DFT results

* Cs$_{2}$Zn$_{2}$B$_{2}$As$_{3}$PO$_{16}$ in P1: PBE (remark: doubtful: it includes the strain energy of another functional's geometry) energy relative to the composition-weighted average of CsZnBP$_{2}$O$_{8}$ and CsZnBAs$_{2}$O$_{8}$ in their P-1 forms 1.393 meV atom⁻¹